Simulation summary

Calculations on Si-site Ga (Ga_Si) (4-fold site) in PuPt2Si2 (Cmme) (substitution level 1/12) with DFT-PBEsol (remark: not the ground state) yield a substitution energy E_sub of 0.40 eV.
With DFT-HSE06, we obtain for Ba4SiGeTe8 (Pm) a calculated band gap of 1.40 eV.